First-principles data

Compound & Case & Functional & Remark & Bond dissociation energy at 0 K [eV] \\
\hline
unimolecular decomposition of SiHClI(g) to SiClI(g) and H(g) & - & r2SCAN-D4//ωB97X-D3(BJ) & not checked against measurements & 2.25 \\
AgS → Ag + S (gas phase) & - & r2SCAN-D4//ωB97X-D3(BJ) & not checked against measurements & 2.44 \\
gas-phase dissociation BHEt2 → BHEt + C2H5 & - & B2GP-PLYP-D3(BJ)//ωB97X-D3(BJ) & not checked against measurements & 4.19 \\
unimolecular decomposition of VO$_{2}$Br(g) to VOBr(g) and O(g) & - & r2SCAN-D4//ωB97X-D3(BJ) & not checked against measurements & 5.99 \\
the gas-phase dissociation GeO2 → GeO + O & - & ωB97M-V//ωB97X-D3(BJ) & not checked against measurements & 2.79 \\
gas-phase dissociation InMe(dmae) → In(dmae) + CH3 & dmae: 2-dimethylaminoethoxo & r2SCAN-D4//ωB97X-D3(BJ) & not checked against measurements & 0.73 \\
the gas-phase dissociation Ta(NtBu)F → TaF + NtBu & - & ωB97M-V//ωB97X-D3(BJ) & not checked against measurements; spin-contaminated & 5.74 \\
the gas-phase dissociation PH2(SiMe3) → PH(SiMe3) + H & - & PBE0-D3(BJ)//ωB97X-D3(BJ) & not checked against measurements & 3.35 \\
gas-phase dissociation ZnCpCl → ZnCp + Cl & - & ωB97M-V//ωB97X-D3(BJ) & not checked against measurements & 4.40 \\
gas-phase dissociation c-C3F6O → C3F5O (SMILES FC(F)(F)[C]1OC1(F)F) + F & parent molecule: hexafluoropropylene oxide & ωB97M-V//ωB97X-D3(BJ) & not checked against measurements & 5.09 \\
unimolecular decomposition of GaH$_{2}$I(g) to GaHI(g) and H(g) & - & r2SCAN-D4//ωB97X-D3(BJ) & not checked against measurements & 3.13 \\
the gas-phase dissociation IrO2H → Ir(O)H + O & - & r2SCAN-D4//ωB97X-D3(BJ) & not checked against measurements & 6.13 \\
the gas-phase dissociation TaCl3(NH2) → TaCl2(NH2) + Cl & - & B2GP-PLYP-D3(BJ)//ωB97X-D3(BJ) & not checked against measurements; a ground state's spin is unsure & 4.49 \\
unimolecular decomposition of MoCl$_{4}$I(g) to MoCl$_{3}$I(g) and Cl(g) & - & PBE0-D3(BJ)//ωB97X-D3(BJ) & not checked against measurements & 1.92 \\
gas-phase dissociation GeHEt3 → GeHEt2 + C2H5 & - & ωB97M-V//ωB97X-D3(BJ) & not checked against measurements & 3.22 \\
gas-phase dissociation BiMe3 → BiMe2 + CH3 & - & PBE0-D3(BJ)//ωB97X-D3(BJ) & not checked against measurements & 2.14 \\